Simulation summary

Hf2 Sc5 Zr4 (C2/m, monoclinic) by DFT (r2SCAN) -> plasma frequency 2.83 eV, rms Fermi velocity 2.42 ×10⁵ m/s, resistivity times mean free path 15.8 ×10⁻¹⁶ Ω m², lowest plasma frequency 2.32 eV, highest plasma frequency 3.55 eV, resistivity times mean free path along best axis 10.8 ×10⁻¹⁶ Ω m²
CrZrSe3 (R-3) by DFT (r2SCAN) -> plasma frequency 1.61 eV, rms Fermi velocity 2.98 ×10⁵ m/s, resistivity times mean free path 60.8 ×10⁻¹⁶ Ω m², lowest plasma frequency 1.53 eV, highest plasma frequency 1.75 eV, resistivity times mean free path along best axis 54.3 ×10⁻¹⁶ Ω m²
C2 Nb3 P2 V1 (P3m1, trigonal) by DFT (r2SCAN) -> plasma frequency 4.44 eV, rms Fermi velocity 5.13 ×10⁵ m/s, resistivity times mean free path 13.5 ×10⁻¹⁶ Ω m², lowest plasma frequency 4.39 eV, highest plasma frequency 4.47 eV, resistivity times mean free path along best axis 13.1 ×10⁻¹⁶ Ω m²
Ir1 Sn1 Tm1 (P-62m, hexagonal) by DFT (r2SCAN) -> plasma frequency 3.65 eV, rms Fermi velocity 4.03 ×10⁵ m/s, resistivity times mean free path 17.4 ×10⁻¹⁶ Ω m², lowest plasma frequency 2.99 eV, highest plasma frequency 4.71 eV, resistivity times mean free path along best axis 10.7 ×10⁻¹⁶ Ω m²